With MACE-MPA-0 (machine-learned potential), we obtain for MnZn6 [Cmmm] a volume of 15.6 Å³ per atom.

With DFT-PBEsol, we obtain for Bi3RuMn2O9 [C2/m] a volume of 12.0 Å³ per atom.